3R-MoSSe [No. 160] / PBE+rVV10L / atomic volume: 19 Å³/atom